Relaxed structures from a DFT study of a Mo vacancy near the interface of amorphous HfO2 on monolayer MoS2

They can include metastable forms and reference structures, such as a clean host or a free molecule. Learned potentials proposed many of the starting structures, and made any amorphous part.

A periodic cell (H8Hf46Mo15O96S32, charge +3, net moment 1 μB), relaxed in r2SCAN+rVV10:
197
Lattice="12.6898 0 0 0 10.9897 0 0 0 19.6023" pbc="T T T"
S 1.154 1.648 1.544
S 4.326 1.637 1.529
S 10.633 1.656 1.52
S 9.054 4.342 1.545
S 5.902 4.353 1.539
S 7.468 7.092 1.526
S 10.651 7.067 1.498
S 5.891 9.875 1.527
S 9.037 9.887 1.48
S 7.465 1.612 1.551
S 2.739 4.348 1.587
S 12.23 4.326 1.56
S 1.141 7.002 1.563
S 4.297 7.109 1.566
S 12.44 9.746 2.046
S 2.556 9.737 2.128
Mo 10.492 8.87 3.049
Mo 5.873 0.683 3.116
Mo 9.077 0.687 3.082
Mo 12.191 0.875 3.106
Mo 1.138 3.439 3.141
Mo 4.352 3.446 3.127
Mo 7.478 3.45 3.105
Mo 10.621 3.453 3.129
Mo 2.711 6.153 3.147
Mo 5.893 6.177 3.103
Mo 9.06 6.176 3.081
Mo 12.251 6.154 3.094
Mo 4.501 8.881 3.149
Mo 7.471 8.949 3.065
Mo 2.783 0.886 3.156
S 2.569 9.753 4.238
S 12.39 9.75 4.18
S 7.483 1.607 4.649
S 7.486 7.116 4.635
S 10.627 7.098 4.634
S 9.041 9.832 4.606
S 1.116 1.635 4.712
S 4.357 1.644 4.733
S 10.596 1.622 4.69
S 2.76 4.336 4.697
S 5.922 4.373 4.68
S 9.041 4.38 4.678
S 12.218 4.365 4.684
S 1.15 6.998 4.673
S 4.344 7.092 4.708
S 5.961 9.865 4.715
H 8.968 10.03 6.76
H 11.134 7.407 7.106
O 11.887 10.551 7.059
O 2.562 2.005 7.174
O 12.093 2.479 7.207
H 9.09 3.35 7.172
O 12.067 7.464 7.348
H 6.317 5.367 7.435
O 9.162 10.742 7.375
Hf 10.751 1.109 7.532
O 6.744 6.238 7.521
O 1.573 4.74 7.715
O 3.646 6.545 7.655
O 5.334 3.804 7.818
O 4.347 9.746 7.774
O 9.006 2.729 7.916
O 1.931 9.754 7.852
O 5.213 1.03 8.245
Hf 1.056 2.763 8.232
Hf 3.147 0.458 8.289
Hf 3.624 4.668 8.338
O 11.036 4.904 8.314
Hf 12.676 9.269 8.341
Hf 0.054 5.825 8.534
O 7.617 8.912 8.477
Hf 3.261 8.19 8.588
Hf 6.639 2.53 8.659
Hf 6.019 10.139 8.845
O 1.272 7.528 8.978
O 1.065 1.043 9.22
Hf 7.242 6.964 9.246
O 7.545 0.611 9.258
O 10.587 0.628 9.427
O 9.165 6.382 9.406
O 10.753 8.782 9.384
Hf 9.148 9.995 9.423
O 7.514 4.365 9.543
O 5.339 8.046 9.537
O 2.852 3.178 9.607
Hf 9.625 4.351 9.623
O 0.423 4.025 9.898
O 3.841 5.41 10.211
O 3.205 0.121 10.282
O 0.456 9.699 10.287
O 12.28 6.467 10.449
O 6.011 2.486 10.523
O 11.225 3.158 10.565
O 3.072 8.214 10.688
O 5.825 10.525 10.774
Hf 10.259 7.298 10.942
O 8.501 8.489 10.857
O 8.665 2.629 10.971
Hf 1.21 0.485 11.148
O 6.539 6.175 11.094
Hf 0.904 7.955 11.135
Hf 10.383 1.501 11.318
Hf 4.66 6.956 11.264
O 8.961 10.893 11.315
Hf 7.166 0.997 11.417
O 10.295 5.287 11.378
Hf 3.08 3.867 11.529
Hf 6.912 4.112 11.574
Hf 12.232 4.644 11.762
O 1.578 5.227 11.927
Hf 4.082 10.168 11.866
O 1.892 2.196 12.119
O 11.69 8.22 12.111
O 12.111 0.704 12.186
O 4.999 4.113 12.36
O 2.081 10.146 12.425
O 5.24 8.559 12.484
Hf 8.325 9.23 12.779
O 4.58 0.605 13.044
O 6.97 2.353 13.025
O 8.267 4.619 13.045
O 9.348 7.331 12.993
O 1.559 7.778 12.982
O 3.817 6.456 13.088
O 7.171 10.798 13.153
O 9.883 1.64 13.289
O 12.354 3.465 13.395
O 10.018 9.77 13.54
O 12.234 6.038 13.58
O 2.875 3.936 13.716
Hf 1.881 5.992 13.966
Hf 11.248 0.299 14.145
Hf 11.125 7.879 14.062
Hf 1.408 2.499 14.158
O 6.094 5.887 14.203
Hf 8.613 2.959 14.298
Hf 5.071 7.66 14.323
Hf 1.665 9.369 14.348
Hf 5.972 0.83 14.442
Hf 8.124 6.228 14.404
O 7.242 8.256 14.383
Hf 4.737 4.386 14.485
O 12.324 9.523 14.54
O 1.789 0.455 14.656
O 3.621 9.04 14.809
O 10.067 6.099 15.133
O 4.88 2.427 15.176
Hf 11.639 4.707 15.184
O 1.013 4.496 15.312
O 1.441 7.453 15.337
O 12.528 1.672 15.37
O 7.598 1.72 15.538
O 10.263 3.197 15.483
O 7.878 4.47 15.529
O 3.533 5.798 15.453
O 5.772 10.259 15.667
O 10.261 0.475 15.826
O 10.015 8.648 15.882
O 2.342 2.511 16.114
O 12.065 6.506 16.358
O 5.306 7.748 16.351
O 7.922 6.889 16.489
O 5.356 4.453 16.63
Hf 7.137 8.848 16.566
O 1.709 9.595 16.616
Hf 1.344 0.635 16.714
Hf 3.957 9.445 16.825
Hf 11.302 2.024 17.052
Hf 4.303 2.366 17.128
Hf 10.255 7.046 17.104
O 11.912 4.031 17.169
Hf 0.904 7.661 17.221
O 8.154 10.456 17.179
O 3.4 0.451 17.328
Hf 1.306 3.913 17.285
Hf 7.261 5.024 17.34
O 12.145 0.05 17.444
Hf 3.872 5.929 17.442
Hf 10.336 10.112 17.36
Hf 7.82 1.493 17.505
O 1.707 5.856 17.827
O 3.136 7.86 17.807
O 11.712 8.379 17.949
O 5.879 1.476 17.958
O 0.618 2.146 18.021
O 3.322 3.922 18.07
O 5.718 9.393 18.141
O 9.814 1.214 18.218
O 7.874 3.381 18.161
O 9.249 5.602 18.238
O 9.083 8.451 18.297
H 5.907 10.299 18.441
O 5.722 6.094 18.54
H 9.634 4.781 18.566
H 5.883 6.98 18.891
H 8.978 8.167 19.209

A periodic cell (H8Hf46Mo15O96S32, charge +4), relaxed in r2SCAN+rVV10:
197
Lattice="12.6898 0 0 0 10.9897 0 0 0 19.6023" pbc="T T T"
S 10.975 6.783 1.42
S 12.44 9.603 1.409
S 7.733 1.333 1.508
S 10.937 1.331 1.484
S 12.582 4.021 1.488
S 9.349 4.055 1.49
S 7.731 6.815 1.509
S 9.283 9.609 1.484
S 1.472 1.308 1.571
S 4.63 1.348 1.595
S 3.051 4.05 1.604
S 6.164 4.085 1.568
S 6.137 9.571 1.604
S 4.57 6.858 1.658
S 3.038 9.639 1.662
S 1.496 7.116 2.132
Mo 10.954 8.694 2.906
Mo 9.34 0.429 3.043
Mo 10.949 3.158 3.048
Mo 9.363 5.919 3.014
Mo 3.073 0.421 3.147
Mo 6.211 0.418 3.139
Mo 12.493 0.417 3.072
Mo 1.438 3.161 3.139
Mo 7.78 3.159 3.07
Mo 12.442 5.773 3.064
Mo 6.206 5.917 3.139
Mo 7.783 8.631 3.083
Mo 4.628 3.146 3.176
Mo 3.149 5.777 3.208
Mo 4.639 8.7 3.267
S 1.396 7.059 4.233
S 10.945 6.849 4.537
S 9.433 9.553 4.55
S 12.56 9.608 4.49
S 10.902 1.343 4.601
S 9.375 4.101 4.599
S 7.834 6.818 4.647
S 1.396 1.282 4.656
S 4.644 1.314 4.737
S 7.812 1.349 4.652
S 12.502 4.047 4.663
S 6.252 4.069 4.685
S 3.124 9.562 4.741
S 6.307 9.582 4.722
S 3.029 4.006 4.77
S 4.652 6.79 4.776
H 9.052 10.098 6.699
H 11.167 7.48 7.025
O 2.458 2.078 7.174
O 11.995 2.602 7.245
H 9.024 3.435 7.174
O 11.828 10.67 7.172
O 12.085 7.543 7.317
O 9.094 10.824 7.33
H 6.246 5.438 7.453
O 6.673 6.312 7.535
Hf 10.669 1.21 7.565
O 1.531 4.816 7.578
O 3.57 6.66 7.598
O 5.26 3.909 7.788
O 4.264 9.837 7.784
O 8.935 2.82 7.922
O 1.855 9.823 7.924
O 5.118 1.124 8.242
Hf 3.05 0.547 8.296
Hf 0.971 2.88 8.267
Hf 3.543 4.777 8.28
O 10.976 5.012 8.346
Hf 12.603 9.337 8.369
O 7.527 8.997 8.462
Hf 0.064 5.889 8.552
Hf 3.205 8.272 8.608
Hf 6.536 2.608 8.654
Hf 5.939 10.237 8.828
O 1.236 7.571 9.027
O 7.459 0.699 9.236
O 0.97 1.149 9.24
Hf 7.165 7.073 9.252
O 10.465 0.708 9.447
O 9.086 6.432 9.392
O 10.664 8.85 9.373
Hf 9.059 10.069 9.403
O 5.254 8.118 9.538
O 2.83 3.253 9.558
O 7.435 4.416 9.552
Hf 9.546 4.398 9.637
O 0.468 4.257 9.838
O 3.698 5.547 10.164
O 3.107 0.227 10.298
O 0.377 9.762 10.32
O 12.174 6.569 10.449
O 5.901 2.561 10.516
O 11.092 3.201 10.579
O 3.006 8.327 10.726
O 8.408 8.546 10.833
O 5.73 10.604 10.758
Hf 10.182 7.369 10.933
O 8.532 2.683 11.003
O 6.454 6.25 11.078
Hf 1.117 0.565 11.153
Hf 0.828 8.01 11.155
Hf 10.273 1.576 11.331
Hf 4.576 7.024 11.277
O 8.838 10.947 11.307
Hf 7.058 1.075 11.417
O 10.218 5.358 11.375
Hf 2.949 3.994 11.478
Hf 6.802 4.185 11.561
Hf 12.16 4.696 11.65
Hf 3.987 10.233 11.849
O 1.487 5.383 11.932
O 1.754 2.327 12.083
O 11.597 8.302 12.119
O 12.012 0.777 12.208
O 4.867 4.241 12.312
O 5.176 8.638 12.479
O 2.004 10.263 12.459
Hf 8.226 9.311 12.759
O 6.838 2.44 13.035
O 8.162 4.695 13.03
O 9.252 7.411 12.982
O 1.482 7.891 13.006
O 4.484 0.659 13.054
O 3.728 6.561 13.114
O 7.082 10.884 13.163
O 9.779 1.699 13.312
O 12.266 3.595 13.373
O 9.919 9.85 13.539
O 12.163 6.161 13.608
O 2.761 4.039 13.689
Hf 1.775 6.089 13.968
Hf 11.172 0.356 14.125
Hf 1.291 2.625 14.129
Hf 11.029 7.953 14.057
O 5.993 5.971 14.206
Hf 8.5 3.029 14.274
Hf 4.993 7.767 14.324
Hf 5.867 0.905 14.444
Hf 8.024 6.303 14.381
O 7.154 8.336 14.382
Hf 1.581 9.463 14.36
Hf 4.623 4.48 14.459
O 12.23 9.589 14.56
O 1.652 0.568 14.653
O 3.535 9.139 14.832
Hf 11.546 4.809 15.149
O 9.964 6.183 15.124
O 4.773 2.522 15.155
O 12.41 1.778 15.34
O 0.912 4.597 15.321
O 1.366 7.549 15.36
O 7.507 1.797 15.544
O 10.167 3.288 15.464
O 7.789 4.537 15.519
O 3.416 5.854 15.468
O 5.696 10.336 15.687
O 10.186 0.552 15.84
O 9.854 8.745 15.895
O 2.229 2.619 16.115
O 11.95 6.631 16.349
O 5.226 7.828 16.357
O 7.822 6.943 16.467
O 5.252 4.526 16.628
Hf 7.069 8.919 16.571
O 1.611 9.704 16.631
Hf 1.275 0.745 16.709
Hf 3.886 9.538 16.845
Hf 11.189 2.134 17.041
Hf 4.205 2.493 17.11
Hf 10.116 7.116 17.088
O 11.8 4.14 17.159
Hf 0.797 7.769 17.215
O 8.062 10.559 17.206
O 3.317 0.556 17.299
Hf 1.191 4.023 17.291
Hf 7.154 5.103 17.328
O 12.03 0.153 17.386
Hf 3.773 6.025 17.44
Hf 10.196 10.184 17.375
Hf 7.706 1.587 17.515
O 3.037 7.945 17.8
O 1.57 5.967 17.865
O 11.554 8.491 17.939
O 5.767 1.606 17.959
O 0.493 2.232 18.01
O 3.204 4.036 18.071
O 9.719 1.335 18.213
O 7.777 3.472 18.172
O 9.138 5.682 18.247
O 5.646 9.432 18.157
O 8.891 8.501 18.253
O 5.63 6.17 18.539
H 5.847 10.3 18.541
H 9.515 4.862 18.587
H 5.787 7.071 18.855
H 8.724 8.234 19.162

A periodic cell (H8Hf46Mo15O96S32, charge +4), relaxed in r2SCAN+rVV10:
197
Lattice="12.6898 0 0 0 10.9897 0 0 0 19.6023" pbc="T T T"
S 12.406 9.806 1.379
S 7.699 1.431 1.543
S 10.883 1.472 1.515
S 12.533 4.103 1.54
S 9.34 4.16 1.527
S 7.729 6.908 1.533
S 10.955 6.905 1.47
S 9.304 9.71 1.486
S 1.457 1.408 1.557
S 4.572 1.431 1.598
S 2.994 4.198 1.637
S 6.152 4.191 1.562
S 1.379 6.876 1.635
S 6.129 9.669 1.597
S 4.535 6.946 1.671
S 2.672 9.456 2.329
Mo 12.461 0.494 3.022
Mo 10.927 8.78 2.986
Mo 9.318 0.523 3.062
Mo 7.751 3.272 3.094
Mo 10.922 3.267 3.103
Mo 12.543 5.937 3.056
Mo 6.172 6.004 3.145
Mo 9.357 6.009 3.051
Mo 7.766 8.747 3.085
Mo 6.144 0.498 3.154
Mo 3.035 0.658 3.231
Mo 1.399 3.217 3.155
Mo 4.616 3.264 3.161
Mo 4.74 8.709 3.248
Mo 2.991 5.952 3.272
S 2.822 9.573 4.413
S 12.516 9.61 4.478
S 10.895 1.407 4.623
S 9.345 4.204 4.647
S 7.815 6.923 4.65
S 10.956 6.95 4.557
S 9.382 9.651 4.567
S 1.355 1.385 4.708
S 7.769 1.444 4.655
S 3.015 4.095 4.747
S 6.216 4.181 4.698
S 12.496 4.171 4.686
S 1.439 6.815 4.707
S 4.628 1.461 4.766
S 4.65 6.901 4.797
S 6.277 9.679 4.758
H 9.047 10.084 6.714
H 11.11 7.44 7.104
O 2.456 2.036 7.153
H 9.031 3.409 7.179
O 11.826 10.643 7.17
O 12.008 2.578 7.266
O 9.093 10.811 7.343
O 12.04 7.511 7.356
H 6.259 5.406 7.457
O 6.681 6.283 7.537
Hf 10.675 1.19 7.574
O 1.554 4.78 7.586
O 3.595 6.628 7.604
O 5.278 3.87 7.779
O 4.269 9.804 7.757
O 8.945 2.789 7.924
O 1.86 9.791 7.887
O 5.122 1.09 8.238
Hf 3.055 0.516 8.293
Hf 0.986 2.853 8.277
Hf 3.561 4.741 8.277
O 10.982 4.979 8.347
Hf 12.605 9.304 8.362
Hf 0.074 5.856 8.546
O 7.532 8.972 8.459
Hf 3.212 8.241 8.599
Hf 6.548 2.574 8.658
Hf 5.938 10.203 8.827
O 1.244 7.543 9.01
O 7.459 0.667 9.242
O 0.992 1.113 9.238
Hf 7.175 7.048 9.252
O 9.094 6.403 9.39
O 10.666 8.83 9.381
Hf 9.061 10.046 9.408
O 10.472 0.681 9.454
O 5.259 8.096 9.535
O 2.861 3.205 9.551
O 7.445 4.381 9.553
Hf 9.556 4.368 9.64
O 0.476 4.227 9.835
O 3.707 5.508 10.162
O 3.116 0.172 10.291
O 0.386 9.728 10.309
O 12.186 6.541 10.443
O 5.907 2.53 10.518
O 11.095 3.17 10.585
O 3.011 8.286 10.719
O 8.41 8.514 10.833
O 5.736 10.571 10.759
Hf 10.191 7.343 10.931
O 8.535 2.648 11.009
O 6.459 6.218 11.072
Hf 0.838 7.978 11.149
Hf 1.126 0.527 11.152
Hf 10.279 1.546 11.339
Hf 4.58 6.989 11.272
O 8.843 10.916 11.312
Hf 7.061 1.042 11.422
O 10.229 5.333 11.372
Hf 2.961 3.953 11.471
Hf 6.811 4.153 11.563
Hf 12.17 4.664 11.649
O 1.498 5.342 11.931
Hf 3.998 10.196 11.853
O 1.764 2.287 12.078
O 11.606 8.27 12.119
O 12.022 0.738 12.208
O 4.877 4.206 12.31
O 5.184 8.6 12.478
O 2.01 10.222 12.454
Hf 8.233 9.276 12.76
O 6.844 2.407 13.041
O 8.173 4.661 13.031
O 9.259 7.378 12.981
O 1.486 7.853 13.001
O 4.493 0.626 13.054
O 3.735 6.527 13.107
O 7.088 10.848 13.165
O 9.788 1.661 13.32
O 12.273 3.555 13.368
O 9.926 9.815 13.544
O 12.17 6.121 13.601
O 2.775 3.998 13.687
Hf 1.786 6.052 13.965
Hf 11.184 0.317 14.125
Hf 1.3 2.589 14.125
Hf 11.038 7.913 14.057
O 6.003 5.933 14.2
Hf 8.51 2.996 14.279
Hf 5 7.726 14.323
Hf 5.877 0.872 14.446
Hf 8.033 6.269 14.384
O 7.161 8.301 14.383
Hf 1.588 9.422 14.358
Hf 4.634 4.441 14.458
O 1.659 0.529 14.647
O 12.237 9.55 14.562
O 3.547 9.107 14.823
Hf 11.555 4.772 15.148
O 9.971 6.146 15.122
O 4.785 2.486 15.16
O 12.42 1.741 15.341
O 0.922 4.554 15.312
O 1.381 7.514 15.355
O 7.519 1.759 15.549
O 10.175 3.249 15.471
O 7.795 4.503 15.522
O 3.433 5.824 15.46
O 5.708 10.304 15.691
O 10.208 0.506 15.851
O 9.855 8.708 15.899
O 2.242 2.578 16.111
O 11.963 6.592 16.332
O 5.234 7.796 16.356
O 7.828 6.91 16.471
O 5.261 4.492 16.63
Hf 7.079 8.884 16.57
O 1.618 9.667 16.626
Hf 1.287 0.708 16.704
Hf 3.893 9.499 16.837
Hf 11.2 2.1 17.045
Hf 4.215 2.456 17.114
Hf 10.135 7.082 17.09
O 11.814 4.103 17.157
Hf 0.799 7.731 17.212
O 8.074 10.522 17.213
O 3.326 0.517 17.303
Hf 1.203 3.982 17.284
Hf 7.162 5.071 17.332
O 12.039 0.118 17.391
Hf 3.778 5.989 17.439
Hf 10.206 10.136 17.387
Hf 7.719 1.554 17.52
O 1.588 5.926 17.829
O 3.049 7.915 17.806
O 11.565 8.45 17.932
O 5.778 1.563 17.968
O 0.507 2.19 18.009
O 3.213 3.995 18.068
O 9.729 1.304 18.218
O 7.781 3.438 18.178
O 9.148 5.649 18.245
O 5.65 9.414 18.16
O 8.91 8.464 18.269
O 5.633 6.137 18.543
H 5.852 10.301 18.5
H 9.528 4.832 18.59
H 5.792 7.034 18.868
H 8.751 8.179 19.173

A periodic cell (H8Hf46Mo15O96S32, charge +4), relaxed in r2SCAN+rVV10:
197
Lattice="12.6898 0 0 0 10.9897 0 0 0 19.6023" pbc="T T T"
S 10.73 1.588 1.536
S 9.146 4.269 1.546
S 7.544 7.023 1.546
S 10.737 7.01 1.47
S 9.099 9.826 1.488
S 4.398 1.546 1.585
S 7.539 1.536 1.574
S 1.261 1.581 1.573
S 12.327 4.22 1.569
S 2.83 4.305 1.634
S 5.987 4.292 1.561
S 1.217 6.907 1.6
S 5.948 9.79 1.585
S 4.373 7.052 1.653
S 12.488 9.725 2.007
S 2.57 9.58 2.33
Mo 12.348 6.065 3.046
Mo 10.576 8.814 3.03
Mo 9.167 0.621 3.095
Mo 12.3 0.817 3.129
Mo 7.572 3.383 3.115
Mo 10.711 3.392 3.138
Mo 5.993 6.106 3.144
Mo 9.159 6.109 3.075
Mo 7.563 8.873 3.097
Mo 5.958 0.606 3.159
Mo 2.849 0.809 3.216
Mo 1.233 3.362 3.178
Mo 4.452 3.373 3.157
Mo 4.594 8.815 3.248
Mo 2.826 6.059 3.262
S 12.477 9.665 4.156
S 2.689 9.714 4.411
S 10.739 7.042 4.607
S 9.153 9.766 4.616
S 7.583 1.544 4.668
S 10.691 1.564 4.695
S 2.869 4.224 4.747
S 6.03 4.293 4.707
S 9.139 4.322 4.684
S 12.31 4.325 4.696
S 1.277 6.918 4.699
S 7.607 7.036 4.66
S 1.2 1.577 4.767
S 4.443 1.577 4.772
S 4.473 7.012 4.792
S 6.083 9.799 4.777
H 9.029 10.049 6.76
O 11.876 10.566 7.059
O 2.523 2.031 7.162
O 12.083 2.52 7.223
H 9.133 3.361 7.181
H 11.118 7.405 7.159
O 12.065 7.478 7.336
O 9.149 10.787 7.364
H 6.311 5.371 7.458
O 6.734 6.248 7.524
Hf 10.759 1.132 7.567
O 1.597 4.753 7.578
O 3.639 6.59 7.607
O 5.329 3.835 7.775
O 4.317 9.775 7.753
O 9.039 2.738 7.922
O 1.905 9.77 7.855
O 5.175 1.056 8.229
Hf 3.107 0.49 8.287
Hf 1.032 2.831 8.284
Hf 3.61 4.699 8.277
O 11.036 4.939 8.324
Hf 12.65 9.272 8.337
O 7.588 8.942 8.448
Hf 0.115 5.824 8.54
Hf 3.254 8.213 8.586
Hf 6.604 2.541 8.655
Hf 5.989 10.168 8.825
O 1.277 7.533 8.982
O 7.511 0.635 9.24
O 1.031 1.077 9.218
Hf 7.23 7.012 9.242
O 10.568 0.618 9.449
O 9.145 6.373 9.386
O 10.718 8.79 9.362
Hf 9.118 10.011 9.413
O 2.906 3.166 9.545
O 7.503 4.343 9.535
O 5.312 8.067 9.523
Hf 9.617 4.335 9.623
O 0.535 4.205 9.831
O 3.761 5.465 10.159
O 3.163 0.142 10.278
O 0.43 9.705 10.284
O 12.243 6.511 10.438
O 5.959 2.499 10.512
O 11.155 3.133 10.568
O 3.057 8.249 10.698
O 8.464 8.484 10.828
O 5.785 10.542 10.754
Hf 10.244 7.305 10.925
O 8.592 2.614 10.995
Hf 1.169 0.496 11.14
O 6.51 6.184 11.057
Hf 0.882 7.961 11.138
Hf 10.336 1.513 11.328
Hf 4.63 6.959 11.257
O 8.901 10.888 11.306
Hf 7.118 1.013 11.415
O 10.286 5.295 11.361
Hf 3.018 3.915 11.472
Hf 6.871 4.123 11.553
Hf 12.229 4.628 11.642
Hf 4.047 10.169 11.846
O 1.554 5.298 11.934
O 1.819 2.251 12.069
O 11.657 8.247 12.106
O 12.074 0.709 12.203
O 4.938 4.171 12.307
O 2.053 10.184 12.431
O 5.228 8.569 12.467
Hf 8.289 9.247 12.756
O 4.543 0.601 13.042
O 6.903 2.378 13.031
O 8.227 4.635 13.027
O 9.315 7.347 12.975
O 1.536 7.82 12.987
O 3.789 6.49 13.093
O 7.139 10.817 13.155
O 9.842 1.643 13.306
O 12.329 3.52 13.362
O 9.976 9.788 13.539
O 12.222 6.093 13.598
O 2.835 3.958 13.682
Hf 1.839 6.02 13.954
Hf 11.096 7.891 14.045
Hf 11.224 0.299 14.129
Hf 1.358 2.548 14.119
O 6.06 5.905 14.194
Hf 8.568 2.973 14.276
Hf 5.048 7.69 14.31
Hf 1.639 9.396 14.344
Hf 5.93 0.847 14.433
Hf 8.09 6.243 14.384
O 7.215 8.274 14.376
Hf 4.692 4.411 14.451
O 12.291 9.531 14.55
O 1.733 0.495 14.639
O 3.597 9.072 14.808
Hf 11.611 4.742 15.143
O 10.031 6.125 15.124
O 4.844 2.458 15.158
O 12.483 1.707 15.343
O 0.979 4.523 15.302
O 1.424 7.484 15.341
O 3.49 5.798 15.45
O 7.569 1.734 15.537
O 10.23 3.224 15.464
O 7.853 4.484 15.521
O 5.753 10.279 15.678
O 10.242 0.496 15.84
O 9.942 8.68 15.896
O 2.303 2.546 16.103
O 5.281 7.768 16.346
O 12.025 6.547 16.354
O 7.887 6.898 16.479
O 5.32 4.469 16.626
Hf 7.119 8.864 16.556
O 1.68 9.635 16.614
Hf 1.332 0.675 16.692
Hf 3.938 9.471 16.822
Hf 11.26 2.064 17.034
Hf 4.27 2.415 17.11
Hf 10.203 7.06 17.091
O 11.873 4.065 17.15
Hf 0.87 7.696 17.207
O 8.125 10.483 17.206
O 3.378 0.486 17.304
Hf 1.266 3.948 17.273
Hf 7.218 5.046 17.327
O 12.104 0.084 17.406
Hf 3.837 5.956 17.43
Hf 10.28 10.121 17.369
Hf 7.778 1.521 17.504
O 1.661 5.89 17.825
O 3.103 7.886 17.801
O 11.658 8.424 17.944
O 5.84 1.52 17.959
O 0.57 2.167 18.007
O 3.277 3.956 18.066
O 5.698 9.394 18.149
O 9.786 1.257 18.221
O 7.838 3.409 18.166
O 9.208 5.627 18.25
O 9.02 8.451 18.296
O 5.683 6.118 18.545
H 5.896 10.29 18.467
H 9.59 4.796 18.557
H 5.839 7.021 18.853
H 8.872 8.13 19.19
